{"formula": "InAlPSb", "sg": "R3m", "case": "neutral Sb_{P}, 28-atom supercell, referenced to the pure elements", "xc": "AM05", "remark": "doubtful: it includes the strain energy of another functional's geometry", "formation energy [eV]": 0.43}
{"formula": "TaNbP2", "sg": "P-6m2", "case": "(11-20) surface, 8.2 Å film", "xc": "PBE", "E_vac − E_F [eV]": 3.81}
{"formula": "Pt2Al3Ga", "sg": "Pn-3m", "xc": "MACE-MPA-0 (machine-learned potential)", "modulus of rigidity (Hill average) [GPa]": 30.52, "Hill-averaged Young's modulus [GPa]": 83.89, "highest Gamma-point phonon wavenumber of the calculated cell [cm^-1]": 286.7, "ΔE_mix vs. Fm-3m PtGa2 and Fm-3m PtAl2 [meV per atom]": 2.937, "Poisson's ratio (Voigt–Reuss–Hill average)": 0.374, "speed of sound (longitudinal, polycrystalline) [km s⁻¹]": 4.219}
{"formula": "B2 CuZn(110) surface", "case": "d_slab = 10.3 Å", "xc": "PBEsol", "calculated energy gap [eV]": 0.00, "lab value": "bulk CuZn (Pm-3m): band gap = 0 eV (metallic, no gap)"}
{"formula": "HfZrSn2S4Se4", "sg": "C2/m", "xc": "r2SCAN+rVV10", "compression modulus [GPa]": 33}
{"formula": "InFe3O6", "sg": "R3", "case": "Hg_{In}, substitution level 1/4", "xc": "optB88-vdW", "remark": "doubtful: it includes the strain energy of another functional's geometry", "energy of substitution [eV]": 3.56}
{"formula": "GaAs", "xc": "rSCAN", "calculated energy gap [eV]": 0.54, "lab value": "band gap = 1.35 eV (ZnS type, 298 K)"}
{"formula": "TaNb2N3(010) surface", "sg": "Amm2", "case": "d_slab = 4.4 Å", "xc": "PBEsol", "surface energy [J m-2]": 3.34}